Simulation summary

amorphous InGaZnO4 (cooled at 270 K/ps), O atom (bonded to 1 In and 2 Ga; 3.79 Å from the defect) at interstitial H (charge +1; as a hydroxyl; nearest metals Zn at 2.3 Å, In at 2.5 Å, Zn at 2.8 Å, In at 2.9 Å and Zn at 3.1 Å) by LAK on r2SCAN geometries (remark: such values missed their lab check; a learned potential made the glass) => ¹⁷O C_Q 3.54 MHz